First-principles data

| compound | case | theory | remark | result |
|---|---|---|---|---|
| aluminum- and gadolinium-doped Pca2_1 Hf0.5Zr0.5O2 with the two dopants on 3.12% and 3.12% of the cation sites respectively and 1.56% of the O sites vacant for charge compensation | stress-free, one quasi-random Hf15Zr15AlGdO63 cell, lowest unconstrained path found for polarization reversal in 32 formula units | r²SCAN | not checked against measurements | switching barrier Eb 28.3 meV per formula unit |
| wurtzite AlN co-doped with Ga (4.17% of cation sites) and Gd (4.17% of cation sites) | stress-free, one quasi-random Al44Ga2Gd2N48 cell, lowest unconstrained path found for polarization reversal in 48 formula units | HSE06 on r²SCAN+rVV10 geometries | not checked against measurements | switching barrier Eb 83.3 meV per formula unit |
| polar orthorhombic (Pca21) ZrO2 with Ti on 12.5% of the cation sites | (111) film at 0% biaxial strain, one quasi-random Zr28Ti4O64 cell, uniform polarization reversal with oxygen crossing the cation planes, through Pbcm | r²SCAN | not checked against measurements | switching barrier Eb 121.8 meV per formula unit; ΔE(reversed − initial), same dopant site occupancy 0.4 meV per formula unit; switched charge density along c divided by two (Ps) 76.7 μC/cm² |
| Al/W co-substituted Pca2₁ HfO2 (Al on 6.25% of cation sites, W on 3.12% of cation sites) | stress-free, one quasi-random Hf29Al2WO64 cell, uniform polarization reversal through the tetragonal structure | PBEsol | not checked against measurements; the tetragonal structure is distorted | switching barrier Eb 47.2 meV per formula unit; ΔE(reversed − initial), same dopant site occupancy 9.2 meV per formula unit; switched charge density along c divided by two (Ps) 49.3 μC/cm² |
| polar orthorhombic (Pca21) HfO2 with Y on 12.5% of the cation sites and compensating vacancies on 3.12% of the O sites | (001) film at 0% biaxial strain, one quasi-random Hf28Y4O62 cell, uniform polarization reversal with the polar and spacer layers swapping roles | r²SCAN | not checked against measurements | switching barrier Eb 49.9 meV per formula unit; ΔE(reversed − initial), same dopant site occupancy 41.0 meV per formula unit; switched charge density along c divided by two (Ps) 41.4 μC/cm² |
| wurtzite AlN co-doped with Ca (8.33% of cation sites) and Ti (8.33% of cation sites) | (0001) film at +2% biaxial strain, one quasi-random Al40Ca4Ti4N48 cell, lowest unconstrained path found for polarization reversal in 48 formula units | r²SCAN+rVV10 | not checked against measurements | switching barrier Eb 65.4 meV per formula unit |
| wurtzite BeO with Mg on 25% of the cation sites | stress-free, one quasi-random Be36Mg12O48 cell, uniform polarization reversal through the layered hexagonal structure | r²SCAN+rVV10 | not checked against measurements | switching barrier Eb 237.9 meV per formula unit; ΔE(reversed − initial), same dopant site occupancy 7.2 meV per formula unit |
| wurtzite AlN co-doped with B (4.17% of cation sites) and Gd (4.17% of cation sites) | stress-free, one quasi-random Al44B2Gd2N48 cell, lowest unconstrained path found for polarization reversal in 48 formula units | HSE06 on r²SCAN+rVV10 geometries | not checked against measurements | switching barrier Eb 72.7 meV per formula unit |
| Ge/Ce co-substituted Pca2₁ Hf0.5Zr0.5O2 (Ge on 6.25% of cation sites, Ce on 6.25% of cation sites) | stress-free, one quasi-random Hf14Zr14Ge2Ce2O64 cell, lowest unconstrained path found for polarization reversal in 32 formula units | HSE06 on r²SCAN+rVV10 geometries | not checked against measurements; the path passes a structure below both polar states; its saddle is one of uniform reversal | switching barrier Eb 4.8 meV per formula unit |
| wurtzite AlN co-doped with Zn (8.33% of cation sites) and Zr (8.33% of cation sites) | (0001) film at 0% biaxial strain, one quasi-random Al40Zn4Zr4N48 cell, lowest unconstrained path found for polarization reversal in 48 formula units | PBEsol | not checked against measurements | switching barrier Eb 85.7 meV per formula unit |
| wurtzite GaN with Ca on 8.33% of the cation sites and Zr on 8.33% of the cation sites | (0001) film at +2% biaxial strain, one quasi-random Ga40Ca4Zr4N48 cell, uniform polarization reversal through the layered hexagonal structure | HSE06 on r²SCAN+rVV10 geometries | not checked against measurements | switching barrier Eb 352.7 meV per formula unit |
| wurtzite GaN co-doped with Zn (25% of cation sites) and W (8.33% of cation sites) | stress-free, one quasi-random Ga32Zn12W4N48 cell, uniform polarization reversal through the layered hexagonal structure | PBEsol | not checked against measurements; an electronic state is unsure; a structure has almost no gap, so the k-mesh may be too coarse | switching barrier Eb 318.2 meV per formula unit; ΔE(reversed − initial), same dopant site occupancy 13.8 meV per formula unit |
| Y/Mo co-substituted Pca2₁ ZrO2 (Y on 6.25% of cation sites, Mo on 3.12% of cation sites) | stress-free, one quasi-random Zr29Y2MoO64 cell, lowest unconstrained path found for polarization reversal in 32 formula units | PBEsol | not checked against measurements | switching barrier Eb 21.6 meV per formula unit |
| Ba/Ta co-substituted Pca2₁ Hf0.5Zr0.5O2 (Ba on 6.25% of cation sites, Ta on 12.5% of cation sites) | stress-free, one quasi-random Hf13Zr13Ta4Ba2O64 cell, uniform polarization reversal with oxygen crossing the cation planes, through Pbcm | r²SCAN | not checked against measurements | switching barrier Eb 96.8 meV per formula unit; ΔE(reversed − initial), same dopant site occupancy 2.9 meV per formula unit; switched charge density along c divided by two (Ps) 66.4 μC/cm² |
| wurtzite ZnO with Cd on 8.33% of the cation sites | (0001) film at -1% biaxial strain, one quasi-random Zn44Cd4O48 cell, uniform polarization reversal through the layered hexagonal structure | LDA | not checked against measurements | switching barrier Eb 313.1 meV per formula unit; ΔE(reversed − initial), same dopant site occupancy 0.0 meV per formula unit; switched charge density along c divided by two (Ps) 90.7 μC/cm² |
| polar orthorhombic (Pca21) HfO2 with Cr on 12.5% of the cation sites and compensating vacancies on 3.12% of the O sites | stress-free, one quasi-random Hf28Cr4O62 cell, uniform polarization reversal through the tetragonal structure | r²SCAN+rVV10 | not checked against measurements; the tetragonal structure is distorted | switching barrier Eb 105.6 meV per formula unit; ΔE(reversed − initial), same dopant site occupancy 43.6 meV per formula unit; switched charge density along c divided by two (Ps) 40.5 μC/cm² |
| wurtzite AlN with Ca on 16.7% of the cation sites and Si on 16.7% of the cation sites | (0001) film at +2% biaxial strain, one quasi-random Al32Ca8Si8N48 cell, lowest unconstrained path found for polarization reversal in 48 formula units | PBEsol | not checked against measurements | switching barrier Eb 61.2 meV per formula unit |
| polar orthorhombic (Pca21) HfO2 with Lu on 6.25% of the cation sites and compensating vacancies on 1.56% of the O sites | (001) film at -2% biaxial strain, one quasi-random Hf30Lu2O63 cell, uniform polarization reversal with the polar and spacer layers swapping roles | r²SCAN+rVV10 | not checked against measurements | switching barrier Eb 71.5 meV per formula unit; ΔE(reversed − initial), same dopant site occupancy 19.1 meV per formula unit; switched charge density along c divided by two (Ps) 55.7 μC/cm² |
| wurtzite GaN co-doped with Zn (16.7% of cation sites) and Sn (16.7% of cation sites) | stress-free, one quasi-random Ga32Zn8Sn8N48 cell, uniform polarization reversal through the layered hexagonal structure | r²SCAN | not checked against measurements | switching barrier Eb 393.9 meV per formula unit; ΔE(reversed − initial), same dopant site occupancy -2.7 meV per formula unit; switched charge density along c divided by two (Ps) 127.8 μC/cm² |
| polar orthorhombic (Pca21) ZrO2 with La on 6.25% of the cation sites and compensating vacancies on 1.56% of the O sites | (111) film at -3% biaxial strain, one quasi-random Zr30La2O63 cell, lowest unconstrained path found for polarization reversal in 32 formula units | r²SCAN+rVV10 | not checked against measurements | switching barrier Eb 25.2 meV per formula unit |
| polar orthorhombic (Pca21) HfO2 with Se on 3.12% of the anion sites | stress-free, Hf32O62Se2 cell, uniform polarization reversal through the tetragonal structure | HSE06 on r²SCAN+rVV10 geometries | not checked against measurements; the tetragonal structure is distorted | switching barrier Eb 91.0 meV per formula unit |
| polar orthorhombic (Pca21) HfO2 with Ti on 12.5% of the cation sites | (001) film at -2% biaxial strain, one quasi-random Hf28Ti4O64 cell, uniform polarization reversal through the tetragonal structure | HSE06 on r²SCAN+rVV10 geometries | not checked against measurements; the tetragonal structure is distorted | switching barrier Eb 85.8 meV per formula unit |
| polar orthorhombic (Pca21) HfO2 with La on 6.25% of the cation sites and compensating vacancies on 1.56% of the O sites | (001) film at -1% biaxial strain, one quasi-random Hf30La2O63 cell, uniform polarization reversal with the polar and spacer layers swapping roles | LDA | not checked against measurements | switching barrier Eb 67.3 meV per formula unit; ΔE(reversed − initial), same dopant site occupancy 36.4 meV per formula unit; switched charge density along c divided by two (Ps) 52.2 μC/cm² |
| polar orthorhombic (Pca21) ZrO2 with Lu on 6.25% of the cation sites and compensating vacancies on 1.56% of the O sites | (001) film at 0% biaxial strain, one quasi-random Zr30Lu2O63 cell, uniform polarization reversal with oxygen crossing the cation planes, through Pbcm | LDA | not checked against measurements | switching barrier Eb 140.3 meV per formula unit; ΔE(reversed − initial), same dopant site occupancy 1.7 meV per formula unit; switched charge density along c divided by two (Ps) 66.4 μC/cm² |